Calculated properties

formula, symmetry, case, method, remark, surface energy [J/m2]
La2SSe2, P-6m2, "(11-20) surface plane, thickness t = 9.3 Å", DFT-r2SCAN, doubtful: it includes the strain energy of another functional's geometry, 0.52
Al2LiNaO4, C2/m, "(010) surface plane, thickness t = 5.7 Å", DFT-PBE, doubtful: it includes the strain energy of another functional's geometry, 1.44